compound  symmetry  system  functional  remark  result  observed
TiHfCN  P4/mmm  -  PBE  -  wavenumber of the lowest-lying optical phonon at the Brillouin zone centre (negative if imaginary) 218.9 cm-1  -
MoN  P63/mmc  (10-10) surface, 9.8 Å film  PBEsol  -  average distance from each atom to its closest neighbor 2.110 Å; height difference between the highest and lowest nuclei in the film 8.728 Å; shortest interatomic distance d_min 2.077 Å  -
cubic SrF2  Fm-3m  (111) surface, 6.6 Å film  PBEsol  -  E_vac − E_CBM 1.30 eV  -
MnNi2(110)  I4/mmm  9.3 Å slab  PBE  -  surface energy 1.89 J/m2  -
alpha-quartz SiO2(0001)  -  7.3 Å slab  PBE+D4  -  E_vac − E_CBM 4.84 eV  SiO2 (phase not stated): electron affinity 0.9 eV
MgHgS2  R3m  (11-20) surface, 4.1 Å film  HSE06@PBE  -  E_vac − E_CBM 3.16 eV  -
MgZn4Te5  R3m  (11-20) surface, 6.5 Å film  r2SCAN  -  surface energy 0.34 J/m2  -
MgCuO3  R-3  -  r2SCAN  -  maximum site-projected spin moment 0.537 μ_B  -
Ga2AlBAs4  Pm  -  PET-MAD-S 1.6 (machine-learned potential)  -  average volume per atom 20.3 Å³/atom  -
ZrTiSi2  Pmc2_1  -  PET-MAD-S 1.6 (machine-learned potential)  -  average volume per atom 16.4 Å³/atom  -
Pb2HfTiO6  I4/m  -  PBEsol  -  mass density 9.503 g/cm³; average distance from each atom to its closest neighbor 2.109 Å; length of lattice vector a 5.642 Å; c-axis length 8.088 Å; average distance from Pb to its 12 nearest neighbors 2.840 Å  -
AlBN2(11-20)  P3m1  7.1 Å slab  PET-OMAD-S+D3(BJ) (machine-learned potential)  -  surface energy 1.53 J/m2  -
Ga2SeS  R3m  ultrathin sheet, 1L  PBE  -  calculated VBM–CBM gap 2.27 eV  -
Na2MnCl4(010)  Pbam  5.9 Å slab  CHGNet 0.3.0 (machine-learned potential)  -  surface energy 0.18 J/m2  -
w-InN(10-10)  -  12.4 Å slab  PBEsol  -  surface energy 1.36 J/m2  -
SiGe  Cm  Li_i^0 defect, -2% biaxial strain in the (11-20) plane (cubic {110}), 32-atom supercell, Ge-rich conditions  SevenNet-0+D3(BJ) (machine-learned potential)  -  energy of formation -0.28 eV  -
I-Cu2WS4  I-42m  ultrathin sheet, 4L  HSE03  -  E_vac − E_CBM 4.08 eV  -
WRu3  P63/mmc  -  LDA  doubtful: it includes the strain energy of another functional's geometry  formation enthalpy -0.06 eV per atom  -
TaNbC(11-20)  P3m1  6.2 Å slab  PBEsol  -  surface energy 3.64 J/m2  -
ZrTiSi4  F222  (110) surface, 6.4 Å film  WC  -  vacuum work function 3.80 eV  -
rock-salt BaO(001)  Fm-3m  8.4 Å slab  rev-vdW-DF2  -  calculated E_g^dir 1.893 eV  bulk BaO (NaCl type, Fm-3m): smallest direct gap 3.98 eV (single crystal, 2 K, direct gap at X point)
Zn2STe  P3m1  -  HSE06  -  calculated E_g^dir 1.268 eV  -
hcp Ni(0001)  -  10.2 Å slab  PBE  -  vacuum work function 5.07 eV  Ni (Fm-3m): work function 5.15 eV (clean metal electrode)
ZrTiSe4  P2/m  Zr_Ti^0 defect, calculated in a cell of 24 atoms  rev-vdW-DF2  -  DOS within ~0.4 eV of E_F 0.235 states/eV per atom  -